DFT results

| formula | symmetry | theory | result |
|---|---|---|---|
| Pd2AuBi2 | No. 127 | r²SCAN | modulus of the bismuth nuclear quadrupole coupling e²Qq/h 271 MHz; highest Bi NQR frequency 44.4 MHz |
| RbLiUCl5 | No. 15 | r2SCAN+U | modulus of the lithium nuclear quadrupole coupling e²Qq/h 0.026 MHz; highest Li NQR frequency 0.014 MHz |
| Sr2ScNi3As4 | No. 115 | r²SCAN | modulus of the scandium nuclear quadrupole coupling e²Qq/h 5.93 MHz; highest Sc NQR frequency 1.27 MHz |
| Rb2Sr(SeO4)2 | R-3m | r²SCAN | modulus of the strontium nuclear quadrupole coupling e²Qq/h 59.5 MHz; highest Sr NQR frequency 9.92 MHz; Vzz(Se) -1.00 ×10²¹ V/m²; (Vxx − Vyy)/Vzz at the Se site 0.00 |
| MgIn6Ga2 | Immm | r²SCAN | modulus of the gallium nuclear quadrupole coupling e²Qq/h 12.4 MHz; highest Ga NQR frequency 6.30 MHz |
| Cs2TcCl2F4 | No. 12 | r2SCAN+rVV10 | modulus of the technetium nuclear quadrupole coupling e²Qq/h 22.3 MHz; highest Tc NQR frequency 3.68 MHz; Vzz(Cl) 14.2 ×10²¹ V/m²; (Vxx − Vyy)/Vzz at the Cl site 0.06; modulus of the chlorine nuclear quadrupole coupling e²Qq/h 28.1 MHz; highest Cl NQR frequency 14.1 MHz |
| Ca2CoPdN | No. 123 | r²SCAN | modulus of the cobalt nuclear quadrupole coupling e²Qq/h 3.14 MHz; highest Co NQR frequency 0.671 MHz; Vzz(N) -2.29 ×10²¹ V/m²; (Vxx − Vyy)/Vzz at the N site 0.01; modulus of the nitrogen nuclear quadrupole coupling e²Qq/h 1.13 MHz; highest N NQR frequency 0.851 MHz |
| CaGeP | No. 129 | r²SCAN | modulus of the germanium nuclear quadrupole coupling e²Qq/h 75.5 MHz; highest Ge NQR frequency 12.6 MHz; Vzz(P) 6.24 ×10²¹ V/m²; (Vxx − Vyy)/Vzz at the P site 0.00 |
| BaCo2Ga3Al6 | P6/mmm | r²SCAN | modulus of the cobalt nuclear quadrupole coupling e²Qq/h 27.1 MHz; highest Co NQR frequency 5.81 MHz; Vzz(Ga) -16.4 ×10²¹ V/m²; (Vxx − Vyy)/Vzz at the Ga site 0.37; modulus of the gallium nuclear quadrupole coupling e²Qq/h 67.9 MHz; highest Ga NQR frequency 34.7 MHz |
| SrCa2Cu2Si2 | No. 166 | r²SCAN | modulus of the calcium nuclear quadrupole coupling e²Qq/h 3.03 MHz; highest Ca NQR frequency 0.650 MHz; Vzz(Cu) 8.47 ×10²¹ V/m²; (Vxx − Vyy)/Vzz at the Cu site 0.00; modulus of the copper nuclear quadrupole coupling e²Qq/h 45.0 MHz; highest Cu NQR frequency 22.5 MHz |
| La2ScIn | No. 123 | r²SCAN | modulus of the scandium nuclear quadrupole coupling e²Qq/h 1.76 MHz; highest Sc NQR frequency 0.377 MHz; Vzz(In) -0.36 ×10²¹ V/m²; (Vxx − Vyy)/Vzz at the In site 0.00; modulus of the indium nuclear quadrupole coupling e²Qq/h 6.78 MHz; highest In NQR frequency 1.13 MHz |
| TiNiAs2 | No. 62 | r²SCAN | modulus of the nickel nuclear quadrupole coupling e²Qq/h 9.78 MHz; highest Ni NQR frequency 5.42 MHz |
| Ta2PtAl3 | No. 166 | r²SCAN | modulus of the aluminum nuclear quadrupole coupling e²Qq/h 3.46 MHz; highest Al NQR frequency 1.04 MHz |
| C13H13BrO4S | P-1 | r2SCAN+rVV10 | modulus of the bromine nuclear quadrupole coupling e²Qq/h 545 MHz; highest Br NQR frequency 273 MHz |
| Rb2LiMnBr5 | No. 36 | r2SCAN+U+rVV10 | modulus of the manganese nuclear quadrupole coupling e²Qq/h 28.3 MHz; highest Mn NQR frequency 8.03 MHz |
| Zr5GaBi3 | No. 193 | r²SCAN | modulus of the bismuth nuclear quadrupole coupling e²Qq/h 158 MHz; highest Bi NQR frequency 25.6 MHz |
| SrLa8Co2 | C2/m | r²SCAN | modulus of the cobalt nuclear quadrupole coupling e²Qq/h 105 MHz; highest Co NQR frequency 22.6 MHz |
| CoAlW2O8 | No. 2 | r2SCAN+U | modulus of the aluminum nuclear quadrupole coupling e²Qq/h 5.38 MHz; highest Al NQR frequency 1.44 MHz |
| LaIrZnAl | R3m | r²SCAN | modulus of the zinc nuclear quadrupole coupling e²Qq/h 18.0 MHz; highest Zn NQR frequency 5.40 MHz; Vzz(Al) 4.92 ×10²¹ V/m²; (Vxx − Vyy)/Vzz at the Al site 0.00; modulus of the aluminum nuclear quadrupole coupling e²Qq/h 17.4 MHz; highest Al NQR frequency 5.23 MHz |
| MgAu2HF11 | No. 14 | r2SCAN+rVV10 | modulus of the hydrogen nuclear quadrupole coupling e²Qq/h 0.175 MHz; highest H NQR frequency 0.132 MHz |
| SrRuGe3 | No. 194 | r²SCAN | modulus of the ruthenium nuclear quadrupole coupling e²Qq/h 50.5 MHz; highest Ru NQR frequency 15.2 MHz; Vzz(Ge) -2.76 ×10²¹ V/m²; (Vxx − Vyy)/Vzz at the Ge site 0.43; modulus of the germanium nuclear quadrupole coupling e²Qq/h 13.1 MHz; highest Ge NQR frequency 2.14 MHz |
| LaVSn | P4/nmm | r²SCAN | modulus of the vanadium nuclear quadrupole coupling e²Qq/h 2.20 MHz; highest V NQR frequency 0.471 MHz; Vzz(Sn) 2.08 ×10²¹ V/m²; (Vxx − Vyy)/Vzz at the Sn site 0.00 |
| hafnium titanate | No. 65 | r²SCAN | modulus of the titanium nuclear quadrupole coupling e²Qq/h 22.4 MHz; highest Ti NQR frequency 4.80 MHz |
| Ba2Ag6AuZn | No. 12 | r²SCAN | modulus of the zinc nuclear quadrupole coupling e²Qq/h 16.5 MHz; highest Zn NQR frequency 4.93 MHz |